DFT results

r2SCAN meta-GGA predicts that LuSc3Sb4 (Pm-3m) has a magnetic moment per atom of 0.0 μ_B/atom. PET-MAD, on structures that it relaxed and DFT didn't predicts that the (001) facet of TaPd$_{5}$Te$_{2}$ (I4/mmm, #139) (remark: on (001), S next to Te, H to Pd and Te) has an E$_{ads}$(dissociated H$_{2}$S, adjacent fragments, MLIP//MLIP) of 1.40 eV. DD-r2SCANH with spin-orbit coupling gives La$_{2}$ZnO$_{4}$ (P4$_{2}$/ncm, #138) a calculated band gap of 3.8 eV. r2SCAN meta-GGA predicts that the (11$\bar{2}$1) facet of FePdP (P$\bar{6}$2m, #189) has a surface formation energy of 1.1 J m⁻². HSE06 hybrid DFT gives BaTmCuS$_{3}$ (P2$_{1}$/m, #11) (remark: 4f levels left out) a calculated band gap of 1.7 eV. r2SCAN meta-GGA predicts that Mg$_{30}$Pt$_{17}$Zn$_{2}$ (P$\bar{4}$m2, #115) has a volume per atom of 18 Å^3/atom. r2SCAN meta-GGA predicts that Ba$_{6}$Os$_{2}$ON$_{6}$ (R$\bar{3}$, #148) has a volume per atom of 22 Å^3/atom. r2SCAN meta-GGA gives BaLa2AlO4N (I4/mcm) a magnetic moment per atom of 0.0 μ_B/atom. r2SCAN+U+rVV10 gives the (011) facet of Fe$_{2}$Cr$_{3}$O$_{12}$ (Pbcn, #60) a surface formation energy of 0.6 J m⁻². r2SCAN meta-GGA predicts that Ta$_{5}$W$_{17}$GeSb (P4mm, #99) has a formation enthalpy of 0.1 eV atom⁻¹. HSE06 hybrid DFT predicts that SrCdB$_{8}$O$_{14}$ (Pm, #6) has a calculated direct band gap of 5.61 eV. HSE06 hybrid DFT gives silicon monotelluride (R3m, #160) a calculated direct band gap of 0.36 eV.